DFT results

We ran r2SCAN meta-GGA on NiPd2Si4 in C2/m and found that its formation energy from the elements is -0.31 eV per atom.
When MgZnSe2 (magnesium zinc selenide) in Cm is calculated with MS1, the formation energy from the elements is -1.01 eV per atom.
We ran r2SCAN+rVV10 on intermetallic Fe3Al5 in P4/mmm and found that its formation energy from the elements is -0.21 eV per atom.
We ran DFT (PBEsol) on Bi2Cd3MgSb2Sr2 in Cm and found that its formation energy from the elements is -0.50 eV per atom.
When AsCuOTh in P4/nmm is calculated with MACE-MPA-0 (machine-learned potential), the formation energy from the elements is -2.00 eV per atom.
We ran SevenNet-0 (machine-learned potential) on Hf2Ni2Ga in P4/mbm and found that its formation energy from the elements is -0.61 eV per atom.
When intermetallic TaRh4Al5 in P4/mmm is calculated with SG4 (remark: doubtful: it includes the strain energy of another functional's geometry), the formation energy from the elements is -0.90 eV per atom.
We ran SevenNet-0 (machine-learned potential) on Sc3Ti5N8 (scandium titanium nitride) in R-3m and found that its formation energy from the elements is -1.85 eV per atom.
We ran DFT (PBEsol) on SSe4Sn4 in Cm and found that its formation energy from the elements is -0.39 eV per atom.
We ran r2SCAN meta-GGA on Hf2TeSe7 in Pm and found that its formation energy from the elements is -0.82 eV per atom.
We ran r2SCAN meta-GGA on Mn3Ga4 in R-3m (remark: doubtful: it includes the strain energy of another functional's geometry) and found that its formation energy from the elements is -0.12 eV per atom.
We ran MACE-MPA-0 (machine-learned potential) on AsLa5P3Sb in Cm and found that its formation energy from the elements is -1.50 eV per atom.
We ran optB88-vdW on Li2MgSe4Si in I-42m and found that its formation energy from the elements is -1.07 eV per atom.
We ran vdW-DF2 on CsHg2SeTe3Tl in P1 (remark: doubtful: it includes the strain energy of another functional's geometry) and found that its formation energy from the elements is -0.31 eV per atom.
We ran r2SCAN+rVV10 on a freestanding sheet of PdSnSe4 (palladium tin selenide) in P2/m (1 monolayer) (remark: doubtful: it includes the strain energy of another functional's geometry) and found that its formation energy from the elements is -0.30 eV per atom.
We ran MACE-MPA-0 (machine-learned potential) on TiSn2S6 (titanium tin sulfide) in R-3 (remark: doubtful: it includes the strain energy of another functional's geometry) and found that its formation energy from the elements is -0.61 eV per atom.
We ran vdW-DF-cx on HfTiZrNi4Si4 in Imm2 (remark: doubtful: it includes the strain energy of another functional's geometry) and found that its formation energy from the elements is -0.89 eV per atom.
We ran DFT (PBEsol) on Al2MgS2Se2 in C2 and found that its formation energy from the elements is -1.05 eV per atom.
When Ti5MoC6 (titanium molybdenum carbide) in C2/m is calculated with r2SCAN meta-GGA, the formation energy from the elements is -0.92 eV per atom.
When Cd3Zn2S2Te3 in Imm2 is calculated with r2SCAN meta-GGA, the formation energy from the elements is -0.65 eV per atom.
We ran BEEF-vdW on intermetallic Fe4ZnGa in C2/m (remark: doubtful: it includes the strain energy of another functional's geometry) and found that its formation energy from the elements is -0.06 eV per atom.
We ran PBEsol+D3(BJ)-ATM on ScInLa2Se6 (scandium indium lanthanum selenide) in Pm (remark: doubtful: it includes the strain energy of another functional's geometry) and found that its formation energy from the elements is -1.43 eV per atom.
When TaNb4Ru5 in P4/m is calculated with DFT (PBEsol), the formation energy from the elements is -0.22 eV per atom.
When SnHgS2 (tin mercury sulfide) in P-3m1 is calculated with r2SCAN meta-GGA, the formation energy from the elements is -0.36 eV per atom.